First-principles data

Q: What does DFT-PBEsol give for Ti$_{2}$SrEuO$_{6}$ (I$\bar{4}$2m, No. 121) (under biaxial strain of -1% in the (100) plane)?
A: The volume is 11.5 Å³/atom.